Calculations on Pb₃Hf₂O₁₀ [Pbcn, no. 60] (gap: G0W0, wavelength: 589, thickness: 500) with an independent-particle absorption spectrum (r2SCAN, shifted to G0W0's gap) yield a theoretical height of the onset of absorption above the band gap of 0.13 eV, a refractive index at 589 nm of 2.56 and a birefringence at 589 nm of 0.186.
With DFT-r2SCAN, we obtain for Cd₂₇Be₆Ga₂S₃₅ [P1, no. 1] (gap: own, wavelength: 589, thickness: 500) a theoretical height of the onset of absorption above the band gap of 0.18 eV, a theoretical Kane energy of the transition across the least direct gap of 0.13 eV, a refractive index at 589 nm of 2.47 and a birefringence at 589 nm of 0.024.
Calculations on Rb2GdScO4 [P2/m] (gap: HSE06, wavelength: 589, thickness: 500) with an independent-particle absorption spectrum (r2SCAN+rVV10, shifted to HSE06's gap) yield a theoretical height of the onset of absorption above the band gap of 0.26 eV, a refractive index at 589 nm of 1.92 and a birefringence at 589 nm of 0.084.
With an independent-particle absorption spectrum (r2SCAN+rVV10, shifted to HSE06's gap), we obtain for Tm₇P₃S₆ [P-31m, no. 162] (gap: HSE06, wavelength: 589, thickness: 500) (remark: 4f levels left out) a theoretical height of the onset of absorption above the band gap of 1.09 eV, a refractive index at 589 nm of 3.54 and a birefringence at 589 nm of 0.552.
Calculations on MgBe₂(PO₄)₂ [C2/c, no. 15] (gap: HSE06, wavelength: 589, thickness: 500) with an independent-particle absorption spectrum (r2SCAN, shifted to HSE06's gap) yield a theoretical height of the onset of absorption above the band gap of 0.60 eV, a refractive index at 589 nm of 1.57 and a birefringence at 589 nm of 0.017.
With DFT-r2SCAN, we obtain for Ga15PbSnSb15 [Cm] (gap: own, wavelength: 589, thickness: 500) a theoretical height of the onset of absorption above the band gap of 0.22 eV, a theoretical Kane energy of the transition across the least direct gap of 10.97 eV, a refractive index at 589 nm of 4.55 and a birefringence at 589 nm of 0.061.
With an independent-particle absorption spectrum (r2SCAN+U, shifted to HSE06's gap), we obtain for CoZr4(AsO4)6 [R-3] (gap: HSE06, wavelength: 589, thickness: 500) a theoretical height of the onset of absorption above the band gap of 0.89 eV, a refractive index at 589 nm of 1.75 and a birefringence at 589 nm of 0.003.
Calculations on Ca₇SnGe₁₂O₃₂ [Cm, no. 8] (gap: HSE06, wavelength: 589, thickness: 500) with an independent-particle absorption spectrum (r2SCAN, shifted to HSE06's gap) yield a theoretical height of the onset of absorption above the band gap of 0.28 eV, a refractive index at 589 nm of 1.91 and a birefringence at 589 nm of 0.033.
With an independent-particle absorption spectrum (r2SCAN+rVV10, shifted to G0W0's gap), we obtain for H₂SiCO [Cmc2₁, no. 36] (gap: G0W0, wavelength: 193, thickness: 500) a theoretical height of the onset of absorption above the band gap of 0.49 eV, a refractive index at 193 nm of 1.80 and a birefringence at 193 nm of 0.184.